When cubic niobium monocarbide (Fm-3m) (in shear on (110) along [1-10], other stresses relaxed) is calculated with r²SCAN, the distance between the Nb-C neighbours that the load stretches most (at 0% shear strain) is 2.241 Å, the distance between the Nb-C neighbours that the load stretches most (at 1.4% shear strain) is 2.257 Å, the distance between the Nb-C neighbours that the load stretches most (at 3.5% shear strain) is 2.283 Å and the distance between the Nb-C neighbours that the load stretches most (at 7% shear strain) is 2.330 Å.